Simulation summary

Task: estimate the r2SCAN result for SrZn (Cmcm).
Answer: B_0 26 GPa

Task: estimate the r2SCAN result for AlB2-type YB2 (P6/mmm).
Answer: B_0 167 GPa

Task: estimate the r2SCAN result for Li3AuTl2 (P4/mmm).
Answer: B_0 38 GPa

Task: estimate the r²SCAN+U result for calcite-type vanadium(III) borate (R-3c).
Answer: B_0 204 GPa